tetragonal Ba1 Pb1 S6 Ti2 (P4/mmm) ((1+1) SL) was studied in r2SCAN, where its formation enthalpy equals -1.4 eV per atom.